DFT results

According to r²SCAN on HSE06 geometries, a substitutional chlorine impurity at the carbon site adjacent to a substitutional vanadium impurity at the silicon site in 4H-SiC (4H polytype, charge 0, spin 1, on the quasi-cubic site of C and the quasi-cubic site of Si, about Cs symmetry, nucleus: Si with 4 C at 1.84 to 1.90 Å, 3.17 Å from the atom with the most spin, mean of 2 alike) (remark: the isotropic part lacks core polarization) has a Fermi-contact hyperfine coupling a for silicon-29 of -8.04 MHz and a b(²⁹Si) (A∥ = a + 2b) of -0.61 MHz.